| Crystal | System | Theory | Remark | log10 of the uptake rate ratio of Mo(110) to AlN at 250 °C | log10 of the uptake rate ratio of Mo(110) to AlN at 400 °C |
|---|---|---|---|---|---|
| bare Mo(110) versus AlN(0001), with NH2 on three in four of the top Al atoms and NH3 on the rest | initial uptake of MoCl5 after the inhibitor acetylacetone (enol) (100 Pa; a layer with a one-molecule gap in each cell wherever it stays), precursor at 10 Pa | transition-state theory on rev-vdW-DF2//r²SCAN+rVV10 (no better than guessing on published processes) | this method missed its lab check on sticking probabilities; first steps on ideal surfaces, not a film's selectivity; this approach missed its lab check on selectivity; uptake on AlN may be too low; uptake on Mo(110) may be too high | 4.6 | 4.7 |